Computed values

formula & space group & theory & reaction energy for loss of sulfur as a solid [eV atom⁻¹] & first-step mass loss due to S release [%] \\
\hline
LaScS$_3$ & Pnma, orthorhombic & r2SCAN+rVV10 & 2.63 & 2.9 \\
K$_2$LiVS$_4$ & Fddd, orthorhombic & r2SCAN+rVV10 & 0.44 & 4.9 \\
LaRbS2 & R-3m & DFT (r2SCAN) & 3.86 & 11.1 \\
CsCu$_2$VS$_4$ & Pma2, orthorhombic & r2SCAN+rVV10 & 0.93 & 9.7 \\
RbCu$_2$VS$_4$ & Ama2, orthorhombic & r2SCAN+rVV10 & 1.06 & 10.9 \\